DFT results

Calculations on ZrMoSb4 (Cm) with DFT-r2SCAN yield a Mo–Sb nearest-neighbor distance of 2.80 Å, a d$_{NN}$(Sb–Sb) of 2.83 Å and a Zr–Sb nearest-neighbor distance of 2.97 Å.